SevenNet-l3i5 (machine-learned potential) gives MgCd2ZnO4 (P3m1) an average volume per atom of 14.6 Å³ per atom.
GGA-PBE gives LaYAlGaO6 (R3, No. 146) ((0001) biaxial strain, ε = +3%) a calculated energy gap of 3.76 eV.
GGA-PBEsol predicts that a two-dimensional crystal of GeSe has a valence band maximum below the vacuum level of 4.60 eV.
rSCAN gives Na2PdH2 (I4/mmm, No. 139) a calculated energy gap of 0.00 eV.